Simulation summary

Q: What does HSE06 give for a (100) thin film of BaMgGa$_{3}$ (about 14 Å thick, with In for the outermost Ga)?
A: The calculated band gap E$_{g}$ is 0.0 eV.

Q: What does r2SCAN give for NiAuAgIn2 (P3m1)?
A: The electronic DOS in a window of about ±0.4 eV centered on the Fermi energy is 0.479 states/eV per atom.

Task: estimate the PBEsol result for the (110) surface of Y4ScAu5 (P4/mmm) (4.9 Å film).
Answer: calculated band gap E$_{g}$ 0.0 eV

Task: estimate the r2SCAN result for the (001) surface plane of tetragonal Pt$_{2}$Cu (#139) (5.6 Å film).
Answer: surface formation energy 2.0 J/m2

Q: What does MS-PBEl give for $\mathrm{Cd_{Li}}$ in rhombohedral ordered K$_{2.5}$Li$_{0.5}$Sb (#166) (1 in 4) (remark: doubtful: the moment doesn't fit the electron count, so bands are partly filled on this k-mesh)?
A: The total spin magnetic moment of the cell is 0.750 μ_B and the highest spin moment of any atom is 0.038 μ_B.

Task: estimate the LDA result for neutral $\mathrm{V_{P}}$ (site 3 of 3) in orthorhombic InAl$_{3}$P$_{3}$As (#25) (64-atom cell).
Answer: total spin magnetic moment of the cell 1.001 μ_B and highest spin moment of any atom 0.035 μ_B

Task: estimate the r2SCAN result for a (101) thin film of Ca$_{2}$ScPd$_{3}$ (about 10 Å thick (on the ordered crystal's own axes), with Li for the outermost Ca).
Answer: WF 3.6 eV

Task: estimate the LDA result for the (110) surface plane of orthorhombic YZr$_{2}$Ga (#63) (4.2 Å film).
Answer: WF 3.3 eV

Q: What does PBEsol give for tetragonal MoCu$_{4}$ (#139)?
A: The mean atomic volume is 12 A^3/atom.

Task: estimate the r2SCAN result for the (10-10) surface of Sc3RuAl3Sn2 (P-62m) (12.0 Å film).
Answer: calculated band gap E$_{g}$ 0.0 eV

Task: estimate the r2SCAN result for neutral $\mathrm{V_{Te}}$ (site 2 of 2) in monoclinic Zr$_{2}$Te (#12) (36-atom cell).
Answer: electronic DOS in a window of about ±0.4 eV centered on the Fermi energy 0.740 states/eV per atom

Q: What does r2SCAN give for the (100) surface of TiIr2 (Cmmm) (3.8 Å film)?
A: The surface formation energy is 3.1 J/m2.

Task: estimate the r2SCAN+D3(BJ) result for neutral $\mathrm{V_{S}}$ (site 3 of 5) in trigonal Hf$_{2}$SnS$_{5}$Te (#156) (36-atom cell).
Answer: electronic DOS in a window of about ±0.4 eV centered on the Fermi energy 0.230 states/eV per atom

Task: estimate the HSE12s result for rhombohedral ScZrN$_{2}$ (#166).
Answer: calculated band gap E$_{g}$ 0.0 eV

Task: estimate the PBEsol result for orthorhombic ordered Mg$_{0.4}$Cd$_{0.6}$O (#44).
Answer: E$_{f}$ -1.7 eV atom⁻¹

Task: estimate the r2SCAN+D4 result for rhombohedral BaAu$_{2}$In (#166).
Answer: electronic DOS in a window of about ±0.4 eV centered on the Fermi energy 0.517 states/eV per atom